DFT results

[r²SCAN] a-In-Zn-O (cation ratio In:Zn = 5:1), O atom (bonded to 4 In; 2.71 Å from the defect) at interstitial H (charge -1; as a hydroxyl; nearest metals In at 2.4 Å, In at 2.7 Å, In at 2.8 Å, In at 2.8 Å and Zn at 3.2 Å) (remark: such values missed their lab check; a learned potential made the glass; it may ionize in a larger cell; metals trap two of the electrons, and in HSE06 such forms are almost never as stable as charge +1; includes a lasting rearrangement of the glass): C_Q(¹⁷O) = -1.68 MHz, electric field gradient asymmetry parameter = 0.86
[r²SCAN] a-In-Zn-O (cation ratio In:Zn = 2:1), O atom (bonded to 4 In; to 3 In without the defect; 3.08 Å from the defect) at an O vacancy holding two H (charge +2; as one H on metal and a hydroxyl; the missing O was bonded to 3 In and 1 Zn; nearest metals In at 2.1 Å, In at 2.1 Å, In at 2.6 Å, Zn at 2.9 Å and In at 3.2 Å) (remark: such values missed their lab check; a learned potential made the glass): C_Q(¹⁷O) = 2.29 MHz, electric field gradient asymmetry parameter = 0.40
[HSE06 on r2SCAN geometries] amorphous In-Ga oxide (In:Ga = 1:1), O atom (bonded to 1 In and 2 Ga; 3.45 Å from the defect) at an O vacancy holding one H (charge +1; as H on metal; the missing O was bonded to 1 In and 2 Ga; nearest metals Ga at 1.6 Å, In at 2.1 Å, Ga at 2.1 Å, In at 3.5 Å and Ga at 3.7 Å) (remark: such values missed their lab check; a learned potential made the glass): C_Q(¹⁷O) = 5.76 MHz
[HSE06 on r2SCAN geometries] amorphous In-Ga-Zn oxide (In:Ga:Zn = 1:2:1), O atom (bonded to 1 Ga and 2 Zn at 1.82 to 1.96 Å), defect-free, quenched sample 6 (remark: such values missed their lab check; a learned potential made the glass): C_Q(¹⁷O) = 4.62 MHz
[LAK on r2SCAN geometries] a-In-Ga-O (cation ratio In:Ga = 1:5), O atom (bonded to 1 In and 2 Ga; 3.51 Å from the defect) at interstitial H (charge +1; as a hydroxyl; nearest metals Ga at 2.3 Å, Ga at 2.6 Å, Ga at 2.8 Å, Ga at 2.8 Å and Ga at 2.8 Å) (remark: such values missed their lab check; a learned potential made the glass): C_Q(¹⁷O) = 5.84 MHz
[LAK on r2SCAN geometries] a-Ga-Zn-O (cation ratio Ga:Zn = 1:2), O atom (of a hydroxyl; neighbours Zn at 1.87 Å (which has 4 O), Zn at 1.93 Å (4 O); H at 0.972 Å; 0.97 Å from the defect) at interstitial H (charge +1; as a hydroxyl; nearest metals Zn at 2.4 Å, Zn at 2.5 Å, Ga at 2.6 Å, Zn at 2.7 Å and Ga at 3.4 Å) (remark: such values missed their lab check; a learned potential made the glass; includes a lasting rearrangement of the glass; the sign means little, as η is near 1): C_Q(¹⁷O) = -6.26 MHz, electric field gradient asymmetry parameter = 0.93
[r²SCAN] amorphous indium gallium zinc oxide with an atomic ratio of In:Ga:Zn = 3:1:2, O atom (bonded to 1 In, 1 Ga and 1 Zn; 4.00 Å from the defect) at interstitial H (charge -1; as H on metal; nearest metals In at 1.8 Å, Zn at 2.0 Å, Ga at 2.7 Å, In at 2.8 Å and Zn at 2.9 Å) (remark: such values missed their lab check; a learned potential made the glass; usually not the lowest form at this charge; includes a lasting rearrangement of the glass): C_Q(¹⁷O) = 4.08 MHz, electric field gradient asymmetry parameter = 0.49
[LAK on r2SCAN geometries] amorphous indium gallium zinc oxide with an atomic ratio of In:Ga:Zn = 5:1:6, O atom (bonded to 1 In and 3 Zn; 2.95 Å from the defect) at interstitial H (charge -1; as H on metal; nearest metals Zn at 1.7 Å, Zn at 1.8 Å, Zn at 2.9 Å, Zn at 2.9 Å and In at 3.1 Å) (remark: such values missed their lab check; a learned potential made the glass; usually not the lowest form at this charge): C_Q(¹⁷O) = 1.25 MHz